Ni$_2$CuMg$_3$ (No. 164) | DFT (PBEsol) | bulk modulus: 90 GPa
Ba$_3$Hf$_2$ZrO$_9$ (No. 164) | SevenNet-0 (machine-learned potential) | bulk modulus: 159 GPa
HfAgCuIn (No. 216) | DFT (PBEsol) | bulk modulus: 130 GPa
TaAuZn$_2$ (No. 225) | DFT (PBEsol) | bulk modulus: 161 GPa
SrCa$_3$Te$_2$S$_2$ (No. 65) | PET-MAD-S 1.6 (machine-learned potential) | bulk modulus: 45 GPa
LaPdGa$_2$Si (No. 107) | MACE-MPA-0 (machine-learned potential) | bulk modulus: 80 GPa
RhPd$_2$Sn (No. 123) | MACE-MPA-0 (machine-learned potential) | bulk modulus: 152 GPa
Pt2Co4AlGa5 (I4/mmm) | SevenNet-l3i5 (machine-learned potential) | bulk modulus: 184 GPa
Ru$_3$Al$_2$Si (No. 123) | hybrid DFT (HSE06) | bulk modulus: 247 GPa
MgCdZn$_2$S$_4$ (No. 8) | HSEsol | bulk modulus: 72 GPa
antiperovskite Mg$_3$NBi | DFT (r2SCAN) | bulk modulus: 82 GPa
PtO (P42/mmc) | PET-OMAD-S (machine-learned potential) | bulk modulus: 202 GPa
ScAgS$_2$ (No. 113) | PET-OMAD-S (machine-learned potential) | bulk modulus: 76 GPa
La$_2$ZnAl$_3$ (No. 166) | PET-MAD-S 1.6 (machine-learned potential) | bulk modulus: 57 GPa
Zr$_2$CO (No. 166) | SevenNet-0 (machine-learned potential) | bulk modulus: 197 GPa
CsRbHfCl6 (F-43m) | MACE-MPA-0 (machine-learned potential) | bulk modulus: 9 GPa
YZnAsS (No. 166) | HSE06+D3(BJ) | bulk modulus: 77 GPa
Ta$_4$Ni$_5$Ir$_3$ (No. 12) | DFT (PBEsol) | bulk modulus: 261 GPa
Mg$_2$CdZn$_2$Se$_5$ (No. 160) | DFT (PBEsol) | bulk modulus: 54 GPa
Cd2Hg2SeSTe2 (Pm) | DFT (PBEsol) | bulk modulus: 47 GPa
HfPd5Al (P4/mmm) | SevenNet-0 (machine-learned potential) | bulk modulus: 161 GPa
Pt$_2$Te$_2$Cl$_3$F (No. 1) | r2SCAN+rVV10 | bulk modulus: 26 GPa
MnHfF6 (R-3) | DFT (PBEsol) | bulk modulus: 16 GPa
LaPtNiGa (No. 160) | PET-OMat-S (machine-learned potential) | bulk modulus: 86 GPa